{"compound": "N5 Nb6 O1", "space_group": "#139", "method": "MACE-MPA-0 (machine-learned potential)", "Debye temperature (elastic) [K]": 576.7}
{"compound": "Al1 Si2 Y1", "space_group": "#164", "system": "(10-11) slab, 16.9 Å film", "method": "HSE", "computed energy band gap [eV]": 0.0}
{"compound": "Ge1 Na1 P1", "space_group": "#186", "system": "(11-20) slab, 9.0 Å film", "method": "r2SCAN+rVV10", "ionization potential (IP) [eV]": 3.7}
{"compound": "Sr2Sc4SO7", "space_group": "C2/m", "method": "rMS-RPBEl", "remark": "doubtful: it includes the strain energy of another functional's geometry", "energy relative to the composition-weighted average of SrSc2O4 and SrSc2S4 in their Cmcm forms [meV/atom]": 26.63}
{"compound": "Ba2YS3", "space_group": "P-3m1", "system": "(10-10) surface, 14.4 Å film", "method": "DFT-LDA", "E_vac − EF [eV]": 2.1}
{"compound": "Ga1 Mg1 N3 Sn1", "space_group": "#9", "system": "neutral antisite Mg on the Sn sublattice (MgSn), 36-atom cell, from the pure elements", "method": "MS-B86bl", "remark": "doubtful: it includes the strain energy of another functional's geometry", "defect formation enthalpy ΔHf [eV]": 1.6}
{"compound": "Ca2 Hf1 O4", "space_group": "#55", "system": "(100) slab, 8.5 Å film", "method": "HSE", "computed minimum direct energy gap [eV]": 3.504}
{"compound": "Sc2SiSe", "space_group": "Cmcm", "system": "(110) surface, 7.6 Å film", "method": "MS0", "E_vac − EF [eV]": 2.6}
{"compound": "Al5 Mo1", "space_group": "#182", "system": "substitutional Cd impurity at the Mo site (CdMo), 1 in 6", "method": "HSE", "mean density of states in a window of roughly ±0.4 eV centred on EF [states/eV per atom]": 0.239}
{"compound": "P1 S1 Zr1", "space_group": "#12", "system": "substitutional Br impurity at the S site (BrS), 1 in 10", "method": "rMS-RPBEl", "mean density of states in a window of roughly ±0.4 eV centred on EF [states/eV per atom]": 0.150}
{"compound": "Ag2 As2 Si1", "space_group": "#122", "system": "(110) slab, 14.4 Å film", "method": "HSE", "average nearest-neighbour interatomic distance [Å]": 2.451, "film thickness t from the outermost nuclear positions [Å]": 13.71, "shortest interatomic distance [Å]": 2.281}
{"compound": "Al1 Te2 Zr6", "space_group": "#157", "system": "neutral native Te interstitial (Te_i), 27-atom cell", "method": "HISS", "mean density of states in a window of roughly ±0.4 eV centred on EF [states/eV per atom]": 0.513}
{"compound": "Au1 Nb3", "space_group": "#123", "system": "(110) slab, 4.8 Å film", "method": "optB88-vdW", "remark": "doubtful", "mean density of states in a window of roughly ±0.2 eV centred on EF [states/eV per atom]": 1.114}
{"compound": "LaRhGa3", "space_group": "I4mm", "system": "(100) surface, 8.6 Å film", "method": "HISS", "remark": "doubtful: it includes the strain energy of another functional's geometry", "surface energy σ [J/m2]": 1.2}
{"compound": "MgBe2Se3", "space_group": "Cc", "system": "(010) surface, 5.8 Å film", "method": "HSEsol", "ionization potential (IP) [eV]": 6.3}
{"compound": "Au3 Ca1 Zn3", "space_group": "#176", "system": "(11-20) slab, 8.3 Å film", "method": "HSE", "E_vac − EF [eV]": 4.0}
{"compound": "Au4 Ga2 Y3", "space_group": "#12", "system": "(110) slab, 8.2 Å film", "method": "r²SCAN", "surface energy σ [J/m2]": 1.4}
{"compound": "Mo6 Ta1 V1", "space_group": "#123", "system": "neutral antisite vanadium on the Mo sublattice (site 1 of 3), 32-atom cell, from the pure elements", "method": "PET-MAD-S 1.6 (machine-learned potential)", "defect formation enthalpy ΔHf [eV]": -0.1}
{"compound": "Co1 Pd1", "space_group": "#164", "system": "(10-10) slab, 6.8 Å film", "method": "r²SCAN", "average nearest-neighbour interatomic distance [Å]": 2.458, "film thickness t from the outermost nuclear positions [Å]": 6.486, "shortest interatomic distance [Å]": 2.329}
{"compound": "Mg1 Pb1 Se3 Sn1", "space_group": "#156", "system": "(11-20) slab, 6.2 Å film", "method": "revTPSS", "computed minimum direct energy gap [eV]": 0.681}
{"compound": "N5 Ti2 V1 Zr2", "space_group": "#107", "system": "(110) slab, 4.4 Å film", "method": "r²SCAN", "mean density of states in a window of roughly ±0.2 eV centred on EF [states/eV per atom]": 0.663}
{"compound": "Br3 K1", "space_group": "#166", "system": "substitutional Te impurity at the Br site (TeBr) (2-fold site), 1 in 24", "method": "r²SCAN", "ΔE_sub [eV]": 1.0}
{"compound": "B2 Mn1 O6 Sr1", "space_group": "#148", "system": "substitutional N impurity at the O site (NO), 1 in 24", "method": "PBEsol+DMFT", "highest long-lived on-site d-electron moment in the paramagnetic (PM) phase [Bohr magnetons]": 2.992, "largest instantaneous d-electron local moment [Bohr magnetons]": 3.181}
{"compound": "Al6 Ga2 Sr1", "space_group": "#123", "system": "neutral missing Al atom (VAl) (site 3 of 3), 36-atom cell, from the pure elements", "method": "WC", "remark": "doubtful: it includes the strain energy of another functional's geometry", "defect formation enthalpy ΔHf [eV]": 0.8}
{"compound": "Mn1 Na2 Se4 Sn1", "space_group": "#82", "system": "substitutional Cr impurity at the Mn site (CrMn), 1 in 4", "method": "r²SCAN", "cell length a [Å]": 6.950, "c-axis length [Å]": 9.329, "average bond length at the dopant site (4 nearest neighbors) [Å]": 2.501, "change in average atomic volume [%]": -3.459}
{"compound": "Cu1 Ir5 Mo1 W5", "space_group": "#6", "system": "substitutional Re impurity at the W site (ReW) (site 5 of 5), 1 in 10", "method": "HISS", "mean density of states in a window of roughly ±0.4 eV centred on EF [states/eV per atom]": 0.401}
{"compound": "Cd3 Mg2 S5", "space_group": "#119", "system": "(100) slab, 4.1 Å film", "method": "SOGGA", "ionization potential (IP) [eV]": 6.1}
{"compound": "Be2 Mg1 S5 Zn2", "space_group": "#160", "system": "(11-20) slab, 3.7 Å film", "method": "r²SCAN", "surface energy σ [J/m2]": 0.4}
{"compound": "Au1 Ba2 P1", "space_group": "#166", "method": "MACE-MPA-0 (machine-learned potential)", "incompressibility [GPa]": 24}
{"compound": "Ca1 P1 Zn1", "space_group": "#12", "method": "PET-MAD-S 1.6 (machine-learned potential)", "ΔEf [eV atom⁻¹]": -0.9}
{"compound": "Cu1 Fr1 O1", "space_group": "#63", "system": "(100) slab, 9.1 Å film", "method": "r2SCAN+D4", "electron affinity χ [eV]": 1.5}
{"compound": "Ta3Mo2", "space_group": "I4/mmm", "system": "Mn substituting for Mo, 1 in 10", "method": "HSE", "ΔE_sub [eV]": 1.5}